{"formula": "MgO", "sg": "Fm-3m", "case": "Li on Mg's site next to interstitial H, charge -1, spin 1/2, about C3v symmetry", "xc": "PBEsol on HSE06 geometries", "remark": "this charge is never the stable one", "net unpaired spin on all hydrogen atoms combined [electrons]": 0.47, "net unpaired spin on all lithium atoms combined [electrons]": 0.01, "net unpaired spin on all magnesium atoms combined [electrons]": 0.05, "net unpaired spin on all oxygen atoms combined [electrons]": 0.46}